r²SCAN predicts that CuCoHfS4 [Imma, #74] has a total magnetic moment per atom of 0.00 Bohr magnetons per atom. r²SCAN predicts that Y4Rh2Ir [R-3m, #166] has a width of the hyperbolic frequency range of 0.00 eV and an interband ε_2 averaged over 800–2500 nm of 33. r²SCAN predicts that the 119Sn Mössbauer spectrum of BaRhSnGe [P4/nmm, #129] has a Sn IS vs. CaSnO3 or SnO2 of 2.29 mm/s, a quadrupole splitting (QS) at the Sn site of 0.97 mm/s, a Sn-site V_zz of -11.7 ×10²¹ V/m² and an asymmetry parameter of the electric field gradient at Sn of 0.00. r²SCAN gives SrCaGaAl [Amm2, #38] a L* of 74, an a* coordinate in CIELAB color space of -3, a b* coordinate in CIELAB colour space of 5 and a chroma C* of 6. r²SCAN gives TlSH [Cmcm] a calculated smallest same-k valence-to-conduction gap with SOC of 1.32 eV. r²SCAN gives ZnGa5Al2 [P-1, #2] an interband imaginary permittivity ε″ at 0.5 eV of 213, an interband imaginary permittivity ε″ at 0.75 eV of 140, an interband imaginary permittivity ε″ at 1 eV of 92, an interband imaginary permittivity ε″ at 1.25 eV of 55, an interband imaginary permittivity ε″ at 1.5 eV of 38 and an interband imaginary permittivity ε″ at 2 eV of 15. r²SCAN predicts that Na4AgAuAs2 [C2/m] has an E_g (r2SCAN, no SOC) of 0.82 eV. r²SCAN predicts that the 121Sb Mössbauer spectrum of La2Pd4SbAs3 [P-4m2, #115] has an isomeric shift of Sb referred to InSb of -0.19 mm/s, a Sb quadrupole coupling constant of 8.32 mm/s, a Sb-site V_zz of -19.0 ×10²¹ V/m² and an asymmetry parameter of the electric field gradient at Sb of 0.00. r²SCAN predicts that EuZn2P2 [P-3m1, #164] has a mean energy of the filled phosphorus 3p states measured from the Fermi level of -3.67 eV. r2SCAN+rVV10 gives LiTl2GeCl5 [Cmc21, #36] a mean atoms-in-molecules (AIM) charge on Li of 0.90 e, a mean atoms-in-molecules (AIM) charge on Tl of 0.75 e, a mean atoms-in-molecules (AIM) charge on Ge of 1.16 e and a mean atoms-in-molecules (AIM) charge on Cl of -0.71 e. r2SCAN+rVV10 gives BaSc2Bi2S [P4/mmm, #123] a free-carrier plasma frequency of 2.83 eV, a √⟨v_F²⟩ of 4.74 ×10⁵ m/s, a figure of merit ρ_0λ of 30.3 ×10⁻¹⁶ Ω m², a minimum plasma energy ħω_p of 2.31 eV, a largest principal plasma frequency of 3.67 eV and a product of resistivity and electron mean free path along the most favourable axis of 20.6 ×10⁻¹⁶ Ω m². r²SCAN gives GdZn12 [I4/mmm] a free-carrier plasma frequency of 5.09 eV, a √⟨v_F²⟩ of 9.20 ×10⁵ m/s, a figure of merit ρ_0λ of 18.7 ×10⁻¹⁶ Ω m², a minimum plasma energy ħω_p of 4.31 eV, a largest principal plasma frequency of 6.37 eV and a product of resistivity and electron mean free path along the most favourable axis of 12.8 ×10⁻¹⁶ Ω m². r²SCAN predicts that La2Au2Sn [P4/mbm, #127] has an interband imaginary permittivity ε″ at 3 eV of 10 and an interband imaginary permittivity ε″ at 5 eV of 5.9. r2SCAN+rVV10 gives Sr2CaPd3Bi4 [P-4m2, #115] a free-carrier plasma frequency of 2.76 eV, a √⟨v_F²⟩ of 3.91 ×10⁵ m/s, a figure of merit ρ_0λ of 27.7 ×10⁻¹⁶ Ω m², a minimum plasma energy ħω_p of 1.65 eV, a largest principal plasma frequency of 3.18 eV and a product of resistivity and electron mean free path along the most favourable axis of 21.3 ×10⁻¹⁶ Ω m². r2SCAN+SOC predicts that KBSe3 [Cc] has a r2SCAN+SOC band gap of 1.65 eV. r²SCAN gives YZr3Zn8 [P3m1, #156] a ρ × λ (worst axis) of 21.8 ×10⁻¹⁶ Ω m² and a transport spin polarization of -36 %.